Computed values

Calculations on trigonal Nb3VSn2C2 [P3m1, #156] with r²SCAN yield a L* value of 74, a CIELAB red-green coordinate a* of 2, a colour coordinate b* of 1 and a C* value in CIELAB color space of 3.
With r²SCAN, we obtain for tetragonal BaRuSi [P4/nmm, #129] a L* value of 64, a CIELAB red-green coordinate a* of -1, a colour coordinate b* of -5 and a C* value in CIELAB color space of 5.
With r²SCAN, we obtain for monoclinic AgPdO(AsO4) [C2/c, #15] a L* value of 58, a CIELAB red-green coordinate a* of 7, a colour coordinate b* of 10 and a C* value in CIELAB color space of 12.
Calculations on rhombohedral CaSc3Pt8 [R3m, #160] with r²SCAN yield a L* value of 84, a CIELAB red-green coordinate a* of -1, a colour coordinate b* of 0.00 and a C* value in CIELAB color space of 1.
Calculations on Pd2PtBi2 [R-3m] with r²SCAN yield a L* value of 84, a CIELAB red-green coordinate a* of 1, a colour coordinate b* of 6 and a C* value in CIELAB color space of 6.
With r²SCAN, we obtain for monoclinic PtCu2Au3 [C2/m, #12] a L* value of 82, a CIELAB red-green coordinate a* of 1, a colour coordinate b* of 6 and a C* value in CIELAB color space of 6.
With r²SCAN, we obtain for tetragonal ZrRhAu2 [I-4m2, #119] a L* value of 80, a CIELAB red-green coordinate a* of -5, a colour coordinate b* of 3 and a C* value in CIELAB color space of 6.
With r²SCAN, we obtain for monoclinic YNi2Te3 [P21/m, #11] a L* value of 64, a CIELAB red-green coordinate a* of -3, a colour coordinate b* of 2 and a C* value in CIELAB color space of 3.
Calculations on orthorhombic Ta8Pt [Fmmm, #69] with r²SCAN yield a L* value of 83, a CIELAB red-green coordinate a* of -2, a colour coordinate b* of 7 and a C* value in CIELAB color space of 7.
Calculations on tetragonal PdAuZn6 [P4/mmm, #123] with r²SCAN yield a L* value of 88, a CIELAB red-green coordinate a* of 2, a colour coordinate b* of 3 and a C* value in CIELAB color space of 3.
Calculations on monoclinic La2Ag7Al3 [P2/m, #10] with r²SCAN yield a L* value of 80, a CIELAB red-green coordinate a* of -1, a colour coordinate b* of 11 and a C* value in CIELAB color space of 11.
With r²SCAN, we obtain for Ag5Al3 [P1] a L* value of 88, a CIELAB red-green coordinate a* of 0.00, a colour coordinate b* of 1 and a C* value in CIELAB color space of 1.